Computed values

Task: estimate the HSE result for Zn₃In₂Te₆ in #146.
Answer: computed min. direct gap 1.56 eV, computed band gap in the presence of spin-orbit coupling 1.25 eV and computed Eg^dir (with SOC) 1.25 eV

Q: What does HSE give for GdAuS₂ in #166?
A: The computed min. direct gap is 2.91 eV and the computed band gap in the presence of spin-orbit coupling is 2.58 eV.

Q: What does HSE give for Rb₂BiPuS₄ in #10?
A: The computed min. direct gap is 2.53 eV.

Q: What does HSE give for NaPr(SeO4)2 in P-1 (remark: 4f levels left out)?
A: The computed min. direct gap is 5.86 eV.

Task: estimate the HSE result for K₂CeAs₂O₆ in #164.
Answer: computed min. direct gap 3.03 eV and computed band gap in the presence of spin-orbit coupling 2.95 eV

Q: What does HSE give for Rb₆AuI₂Br₃ in #12?
A: The computed min. direct gap is 4.03 eV, the computed band gap in the presence of spin-orbit coupling is 3.95 eV and the computed Eg^dir (with SOC) is 3.97 eV.

Task: estimate the HSE result for Cu₂CdSnTe₂Se₂ in #42.
Answer: computed min. direct gap 0.49 eV, computed band gap in the presence of spin-orbit coupling 0.37 eV and computed Eg^dir (with SOC) 0.37 eV

Task: estimate the GW (G0W0 from r²SCAN) result for ZnGaAlTe₄ in #82.
Answer: computed min. direct gap 2.82 eV, Z factor at the valence band edge 0.78, quasiparticle weight at the conduction band minimum 0.79, computed band gap in the presence of spin-orbit coupling 2.01 eV and computed Eg^dir (with SOC) 2.54 eV

Q: What does HSE give for Ag₂AlAsSe₄ in #82?
A: The computed min. direct gap is 1.74 eV and the computed band gap in the presence of spin-orbit coupling is 1.43 eV.

Task: estimate the HSE result for NaCa₂PuBr₈ in #10.
Answer: computed min. direct gap 3.43 eV

Q: What does HSE give for Rb₃Mn₂InCl₉ in #164?
A: The computed min. direct gap is 0.80 eV.

Q: What does HSE give for C₁₄H₂₀CoSi₂ in #4?
A: The computed min. direct gap is 2.33 eV.